{"compound": "Ag2SiSeS2", "space_group": "Imm2", "system": "neutral silver vacancy", "method": "r2SCAN+rVV10 with the RPA's correction", "energy of a vacancy of Ag with the RPA's correction [eV]": 0.68}